## Y2OsPt3Si4 (P-4m2), (001) biaxial strain, ε = -1.2%
PET-OMat-S (machine-learned potential) results
atomic volume: 17.0 Å³/atom